Calculated properties

## AcNaOTe(001) slab (P4/nmm, #129)
r²SCAN+rVV10 results
semilocal ionisation energy: 3.74 eV
semilocal electron affinity: 0.94 eV

## Mo₃S₁₆Se₈W₅(001) slab (C2, #5), against: water
r²SCAN+rVV10 results
remark: the crystal distorts in a learned potential
semilocal ionisation energy: 5.38 eV
semilocal electron affinity: 4.04 eV

## KLiO (Cmce), (100) surface
r²SCAN results
semilocal ionisation energy: 1.74 eV
semilocal electron affinity: -1.39 eV

## Tl2HgCdInTa3O14 (C2/c), (010) surface
r²SCAN+rVV10 results
remark: from the mean of two faces 0.6 eV apart; a learned potential puts a cut that couldn't be used 0.15 J/m² lower
semilocal ionisation energy: 7.54 eV
semilocal electron affinity: 6.20 eV

## AgLiNa₂O₇P₂(001) slab (C222₁, #20)
r²SCAN+rVV10 results
semilocal ionisation energy: 5.74 eV
semilocal electron affinity: 2.35 eV

## GaLi₄S₆SbSe₂Zn₂(111) slab (C2, #5)
r²SCAN results
remark: from the mean of two faces 0.8 eV apart; about 0.8 eV more on a face of like energy
semilocal ionisation energy: 5.84 eV
semilocal electron affinity: 4.28 eV

## HfMgO₆Sm₂(111) slab (P2₁/c, #14), against: GaAs
r²SCAN results
remark: 4f levels left out
semilocal ionisation energy: 6.92 eV
semilocal electron affinity: 1.75 eV

## S₃₀W₇(001) slab (P1, #1), against: water
r²SCAN+rVV10 results
semilocal ionisation energy: 5.61 eV
semilocal electron affinity: 3.77 eV

## M-O₄SmTa(010) slab, against: SiC
r²SCAN results
remark: 4f levels left out
semilocal ionisation energy: 7.59 eV
semilocal electron affinity: 2.99 eV

## gasparite-(La) (AsLaO₄), (110) slab
r²SCAN results
semilocal ionisation energy: 7.62 eV
semilocal electron affinity: 2.48 eV

## InO₈RbW₂(010) slab (P2/c, #13)
r²SCAN+rVV10 results
semilocal ionisation energy: 6.81 eV
semilocal electron affinity: 3.19 eV

## AlGaNdO₆Tb(100) slab (P2₁, #4), against: GaN
r²SCAN results
remark: a learned potential puts a cut that couldn't be used 0.15 J/m² lower; 4f levels left out
semilocal ionisation energy: 6.56 eV
semilocal electron affinity: 0.73 eV